DFT results

Formula & Case & Functional & Remark & 0 K bond dissociation energy [eV] \\
\hline
gas-phase dissociation AlMe2Ph → AlMe2 + Ph & - & CCSD(T)//ωB97X-D3(BJ) & not checked against measurements & 4.08 \\
gas-phase dissociation SiMe(NH2)3 → SiMe(NH2)2 + NH2 & - & PBE0-D3(BJ)//ωB97X-D3(BJ) & not checked against measurements & 4.56 \\
reaction MoF$_5$(OH)(g) → MoF$_5$(g) + OH(g) & - & B2GP-PLYP-D3(BJ)//ωB97X-D3(BJ) & not checked against measurements & 2.94 \\
removal of one fluorine atom from an isolated (CF$_3$CO)$_2$O molecule to leave CF$_3$C(O)OC(O)CF$_2$ & parent molecule: trifluoroacetic anhydride & ωB97M-V//ωB97X-D3(BJ) & not checked against measurements & 4.87 \\
the gas-phase dissociation GaCl(OH) → GaCl + OH & - & B2GP-PLYP-D3(BJ)//ωB97X-D3(BJ) & not checked against measurements & 2.07 \\
gas-phase dissociation ZnMe(OtBu) → Zn(OtBu) + CH3 & - & r2SCAN-D4//ωB97X-D3(BJ) & not checked against measurements & 3.00 \\
removal of one chlorine atom from an isolated SnCl$_3$(NC$_4$H$_8$) molecule to leave SnCl$_2$(NC$_4$H$_8$) & ligand: pyrrolidino & B2GP-PLYP-D3(BJ)//ωB97X-D3(BJ) & not checked against measurements & 3.11 \\
gas-phase dissociation BMe2(NHMe) → BMe2 + NHMe & - & B2GP-PLYP-D3(BJ)//ωB97X-D3(BJ) & not checked against measurements & 5.52 \\
the gas-phase dissociation H3PO3 → HOPHO + OH & parent molecule: phosphonic acid & PBE0-D3(BJ)//ωB97X-D3(BJ) & not checked against measurements & 4.88 \\
the gas-phase dissociation Cu(vtms) → Cu + SiMe3(vinyl) & vtms: vinyltrimethylsilane & CCSD(T)//ωB97X-D3(BJ) & not checked against measurements & 0.54 \\
reaction Ru(CO)$_4$(g) → Ru(CO)$_3$(g) + CO(g) & - & PBE0-D3(BJ)//ωB97X-D3(BJ) & not checked against measurements & 1.82 \\
removal of one fluorine atom from an isolated VOF$_3$ molecule to leave VOF$_2$ & - & PBE0-D3(BJ)//ωB97X-D3(BJ) & not checked against measurements & 4.82 \\